DFT (LDA) run on Ga₅As₃Te₃ in No. 25, neutral Te vacancy defect (3-fold site), supercell size: 66 atoms finished: DOS within ~0.4 eV of EF = 0.110 states/eV per atom
BLYP run on Sr2SnS3 in C2/c finished: theoretical band gap = 2.15 eV
LDA (VWN) run on Sc₂RuPd in No. 123, (110) facet, 9.1 Å slab finished: DOS within ~0.2 eV of EF = 0.667 states/eV per atom
DFT-r2SCAN run on Ti₃IrRh₂ in No. 123, substitutional vanadium impurity at the Ti site (next to 8 Rh and 4 Ti), site fraction 1/12 finished: a-axis lattice constant = 2.932 Å, unit cell dimension c = 10.28 Å, doped-site bond distance d_avg, averaged over the 12 nearest neighbours = 2.797 Å, relative change in volume per atom = -0.205 %
DFT-HSE06 run on SrPdAg₄ in No. 216, neutral Sr vacancy defect, 24-atom supercell, elemental reference states (remark: doubtful: it includes the strain energy of another functional's geometry) finished: formation enthalpy = 2.79 eV
MACE-MPA-0 (machine-learned potential) run on Cs₂ThI₆ in No. 164 finished: formation energy = -1.60 eV/atom
mBEEF run on ZrTi₄VN₆ in No. 1, neutral Ti vacancy defect (site 3 of 4), 36-atom supercell, elemental reference states (remark: doubtful: it includes the strain energy of another functional's geometry) finished: formation enthalpy = 2.56 eV
DFT-r2SCAN run on Hf4TiN5 in I4/m, (001) surface, 4.5 Å film finished: average distance from each atom to its closest neighbor = 2.176 Å, film thickness measured between the outermost atomic centers = 2.600 Å, minimum atomic pair distance r_min = 2.167 Å